Computed values

crystal & symmetry & case & functional & remark & result \\
\hline
initially bare tetragonal SrTiO3(001), TiO2-ended, after replacing 7.4 O per nm² by 2 Cl each & - & 1.21 nm² cell & r²SCAN+rVV10 & a rebuilt layer, which a real surface needn't reach & average Bader charge before modification on lifted surface Sr bonded to 5 added Cl 1.62 e; mean Bader charge after the modification, lifted surface Sr bonded to 5 Cl of the added atoms 1.66 e; average length on the unmodified surface of the back bonds to O that stay intact, for surface Sr later lifted and bonded to 5 added Cl 2.691 Å; average length of the intact Sr–O back bonds after surface modification (lifted surface Sr bonded to 5 added Cl) 2.597 Å \\
quartz (silica) & #154 & B substitutional on Si adjacent to a Li interstitial, global-minimum configuration found for each charge state & r2SCAN & not checked against measurements & defect relaxation volume for q = 0 -8.8 Å3; slope of the defect formation energy versus biaxial strain in the (001) plane (tensile positive) for charge state 0 22 meV/%; strain derivative of the defect formation energy for uniaxial stress along [100] (tensile strain positive), charge state 0, minimum over defect orientations -3 meV/%; strain derivative of the defect formation energy for uniaxial stress along [100] (tensile strain positive), charge state 0, maximum over defect orientations 15 meV/% \\
H_Si in TaSi2(10-12) (Si-terminated, top-plane site) & - & H sitting off-center within the vacancy, E_f of the vacancy included & rev-vdW-DF2 & this method missed its lab check on pure metals & H-for-Si substitution energy vs. ½ H2(g) and bulk Si 0.71 eV; segregation energy ΔE_seg referenced to a like site 4.2 Å beneath the surface (negative values favour this site) -1.66 eV \\
amorphous phase of In-Ga-Zn-O with 5:1:3 cation stoichiometry & - & In atom (bonded to 6 O; 3.67 Å from the defect) at an O vacancy (charge 0; the missing O was bonded to 1 In, 1 Ga and 1 Zn; nearest metals Ga at 1.4 Å, Zn at 1.6 Å, In at 2.1 Å, Zn at 3.3 Å and Zn at 3.4 Å) & r2SCAN & not checked against measurements; a learned potential made the glass; with the core hole its sign may differ & initial-state indium 1s core-electron binding energy minus its mean value in the film without defects -0.52 eV; initial-state chemical shift of the In 1s XPS binding energy from the same atom's defect-free value -0.05 eV \\
bare Ta(110) & - & C atom (in C3H7O; bonded to H, O and 2 C) of reacted iPrOH (split into C3H7O (on Ta) and H (on Ta)), coverage 0.81 per nm² & r²SCAN on r²SCAN+rVV10 geometries & other products may be lower & ground-state Bader charge of C 0.35 e; Bader charge on C in the core-hole state, including the charge of the hole -0.69 e; Bader electron gain ΔN of the adsorbate in response to core ionization (overestimates the transferred charge) 0.47 \\
BaTiO3 (perovskite, 8 f.u. cell, 6 La in place of Ba, 6 Al in place of Ti) & - & one quasi-random structure, cell and atomic positions fully optimized & r²SCAN+rVV10 & not checked against measurements & energy measured from the phase-separated perovskites 0.25 BaTiO3 + 0.75 LaAlO3 124.5 meV per formula unit \\
gas-phase protolysis ScCp2Cl + HI → ScCpClI + CpH & - & - & ωB97M-V//ωB97X-D3(BJ) & this method missed its lab check on transition metals' reaction enthalpies & ΔHr(T = 298 K) 10.9 kJ/mol; Gibbs free energy change for the reaction at 100 °C and 1 bar -3.5 kJ/mol; Gibbs free energy change for the reaction at 200 °C and 1 bar -6.9 kJ/mol; Gibbs free energy change for the reaction at 300 °C and 1 bar -10.0 kJ/mol; Gibbs free energy change for the reaction at 400 °C and 1 bar -13.0 kJ/mol \\
rutile tin dioxide & #136 & Y substitutional on Sn, charge 0, spin 1/2, about Cs symmetry, nucleus: Sn with 6 O at 1.99 to 2.14 Å, 2.14 Å from the atom with the most spin & DD-PBE0 on HSE06 geometries & - & atomic spin population (Voronoi partitioning) -0.006 electrons \\
zinc oxide & - & Fe interstitial, net charge: +3, number of unpaired electrons: 5 & r²SCAN + T-matrix & not checked against measurements; the defect's scattering is probably a little low; a charged defect's resonance can depend on the cell's size; leaves out scattering by the defect's spin or reorientation & lowest resonance frequency in phonon scattering from the phase shifts, including broad resonances 1.6 THz \\
clean Ru(10-10) surface after uptake of 1.1 F atoms/nm² & - & reaction 1/2 F2(g) → F(surface), simulation cell with a 0.92 nm² cross-section parallel to the surface & rev-vdW-DF2//r²SCAN+rVV10 & r2SCAN+rVV10 missed its lab check; r2SCAN+rVV10's magnetism here may be an artefact & mean energy of reaction for building up this coverage from zero -3.36 eV \\
Mg at the Σ9 (221)[1-10] symmetric tilt grain boundary in fcc Ir & - & one solute atom per 0.89 nm² & RPBE & the same calculation in r2SCAN missed its lab check & impurity segregation energy from substitutional solution in bulk iridium, energetically most favourable site (negative if bound) -0.21 eV \\
oxygen vacancy in amorphous mixed In–Ge oxide, metal ratio In:Ge = 5:1 & - & average over sites, Fermi energy at the conduction band bottom, with respect to ½O2 & DD-PBE0 & a learned potential made the glass; not checked against measurements; some of its traps are shallow in r2SCAN, and may ionise in a larger cell; at some sites another trap is over 1 eV lower & defect formation energy, q = 0 3.08 eV \\
O monovacancy close to the am-SiO2/beta-Ga2O3(-201) heterointerface & - & 3.0 Å into the β-Ga2O3 layer from interface 2, site with 4 gallium neighbours & HSE06 & one site in one model; this method missed its lab check & disproportionation energy U_eff for 2 D^q → D^(q+1) + D^(q−1), q = 0 1.71 eV \\
monoclinic HfO2 & P21/c & C on O's site next to Lu on Hf's site, in its lowest form at each charge & HSE06 & the supercell may bias an open shell's anisotropy; not checked against measurements & (+2/0) charge transition level above the VBM at -1.5% hydrostatic volume change 3.188 eV; (+2/0) charge transition level above the VBM at +1.5% hydrostatic volume change 3.103 eV; ε(+2/0) − E_VBM at -2% biaxial (001) strain 3.262 eV; ε(+2/0) − E_VBM at +2% biaxial (001) strain 3.081 eV; Fermi level above EV at which the stable charge state changes between +2 and 0, at -1% strain under uniaxial stress along [100] 3.177 eV; Fermi level above EV at which the stable charge state changes between +2 and 0, at +1% strain under uniaxial stress along [100] 3.093 eV \\
HfO2:(Al,Mo) in the polar Pca2₁ phase, on 6.25% and 3.12% of cation sites respectively & - & no applied stress, random alloy modelled by one Hf29Al2MoO64 SQS, single-domain, axis convention: 1 the longest axis, 3 parallel to P on the fluorite-referenced branch & r²SCAN+rVV10 & not checked against measurements & piezoelectric stress constant e33 -1.84 C/m²; piezoelectric stress constant e31 -2.79 C/m²; piezoelectric stress constant e32 -1.96 C/m²; piezoelectric stress constant e15 -0.47 C/m²; piezoelectric stress constant e24 0.68 C/m² \\
the aqueous cleavage of the Si-O bond of Si(OH)3-OH by water & - & 6 further explicit waters, in pure water, associative path & ωB97M-V/SMD//B3LYP-D4 & this method missed its lab check & largest free energy barrier at 25 °C measured from the reactants or any preceding minimum 79.3 kJ/mol; lg(k/s⁻¹) per bond from Eyring theory in pure H2O at 25 °C -1.1 \\